BiTeO (I4/mmm) by SevenNet-0 (machine-learned potential) (remark: doubtful: it relaxed to a cell whose proportions differ from the given one's by over 8%) → formation enthalpy -0.8 eV per atom
ZnIn<sub>4</sub>P<sub>4</sub>Se (R3m) by DFT (PBEsol) → formation enthalpy -0.3 eV per atom
La<sub>2</sub>Hf<sub>2</sub>O<sub>7</sub> (lanthanum hafnate) (C2/m) by TM → formation enthalpy -3.5 eV per atom
CdZn2Te3 (Cc) by SevenNet-l3i5+D3(BJ) (machine-learned potential) → formation enthalpy -0.4 eV per atom
TiTaNb4N6 (P-6m2) by DFT-LDA → formation enthalpy -1.6 eV per atom
HfPb2 (P4/nmm) by SevenNet-l3i5 (machine-learned potential) → formation enthalpy 0.2 eV per atom
PtZn<sub>2</sub>Cu<sub>4</sub> (I4/mmm) by HSE06 hybrid DFT → formation enthalpy -0.2 eV per atom
Sc<sub>2</sub>Rh<sub>3</sub>Ge (R-3m) by MACE-MPA-0 (machine-learned potential) → formation enthalpy -0.9 eV per atom
TiMo3S6Te2 (P3m1) by rVV10 → formation enthalpy -0.8 eV per atom
MoNi<sub>2</sub>Si<sub>2</sub> (P4/mbm) by SOGGA11 → formation enthalpy -0.3 eV per atom
CsAgTe (P-6m2) by PET-OMAD-S (machine-learned potential) → formation enthalpy -0.6 eV per atom
Ca2Ir3Si (R-3m) by PET-MAD-S 1.6 (machine-learned potential) → formation enthalpy -0.7 eV per atom
Li2CaI4 (Cmmm) by optB88-vdW → formation enthalpy -1.8 eV per atom
ZrTi<sub>3</sub>Fe<sub>2</sub>Al<sub>6</sub> (R3m) by DFT (PBEsol) → formation enthalpy -0.4 eV per atom
LiAlS<sub>2</sub>O<sub>8</sub> (C2/m) by MS-PBEl (remark: doubtful: it relaxed to a cell whose proportions differ from the given one's by over 8%) → formation enthalpy -1.8 eV per atom
TaW<sub>5</sub>Nb<sub>2</sub> (I4/mmm) by r²SCAN+SOC → formation enthalpy -0.1 eV per atom
In2B2N3As (Pmm2) by DFT-LDA (remark: doubtful: it includes the strain energy of another functional's geometry) → formation enthalpy -0.1 eV per atom
ZrRuCu<sub>2</sub> (P4/mmm) by PET-OMat-S (machine-learned potential) → formation enthalpy -0.2 eV per atom
Sr<sub>2</sub>BiBr<sub>2</sub> (I4/mmm) by SevenNet-0 (machine-learned potential) → formation enthalpy -1.5 eV per atom
NaScW2O8 (I-4) by r2SCAN meta-GGA → formation enthalpy -2.6 eV per atom
BaCu<sub>2</sub>GeSe<sub>4</sub> (I222) by PET-MAD-S 1.6+D3(BJ) (machine-learned potential) → formation enthalpy -0.8 eV per atom
HfTi2PtAu2Al3 (Amm2) by SevenNet-0 (machine-learned potential) → formation enthalpy -0.7 eV per atom
NaRhSe<sub>2</sub> (P-3m1) by r2SCAN meta-GGA → formation enthalpy -0.9 eV per atom
In3Sn (Pm-3m) by WC → formation enthalpy 0.0 eV per atom